DFT results

1. trigonal K3NaCr2O8 (P-3m1), -3% [0001] uniaxial strain: DFT-HSE06 calculated lowest direct bandgap 4.299 eV